| crystal | symmetry | case | theory | remark | surface energy per unit area [J/m2] |
|---|---|---|---|---|---|
| orthorhombic Mg4Sn3(100) | Immm, orthorhombic | d_slab = 6.5 Å | HSE06 | doubtful: it includes the strain energy of another functional's geometry | 0.60 |
| hexagonal Sc6RuGa2(10-10) | P-62m, hexagonal | d_slab = 6.6 Å | LDA | doubtful: it includes the strain energy of another functional's geometry | 1.56 |
| tetragonal V3W3N4(110) | P4mm, tetragonal | d_slab = 4.1 Å | PBEsol | - | 1.65 |
| tetragonal Zr6PtPd(100) | I4/mmm, tetragonal | d_slab = 7.0 Å | r2SCAN+D3(BJ)-ATM | doubtful: it includes the strain energy of another functional's geometry | 1.92 |